Computed values

compound; symmetry; case; theory; frequency of the lowest Γ-point optical mode (negative values denote imaginary frequencies) [cm⁻¹]
PbZrO3; Ima2, no. 46; -; r²SCAN; 28.17
D022 VPt3; I4/mmm; +1.5% uniaxial strain along [110]; r²SCAN; 110.8